V4N3 [I4/mmm], Ti on the vanadium site (5-fold site), substitution level 1/20 by hybrid DFT (HSE06) (remark: doubtful: it includes the strain energy of another functional's geometry) → substitution energy -1.19 eV